Calculated properties

Ga2Ba3N4 (Pnna), electrons; r²SCAN + spin-orbit coupling; 900 K Seebeck coefficient when doped to 1e+21 carriers per cubic centimeter -40 μV K⁻¹
NiNbTe5 (Cmcm); r²SCAN + spin-orbit coupling (remark: The undoped crystal's own electrons and holes change the coefficient by 10 μV/K or more up to 10²¹ per cm³ at 300 K, up to 10²¹ at 600 K and up to 10²¹ at 900 K, and the second set's often at heavier doping and lower temperature too. Those values, of which some even have their sign reversed, hang on the overlap, and on giving electrons and holes the same relaxation time. r2SCAN can close a real gap. HSE06 gives these bands no gap); Seebeck coefficient at zero doping and 300 K with 1/τ(E) ∝ DOS(E) 2 μV K⁻¹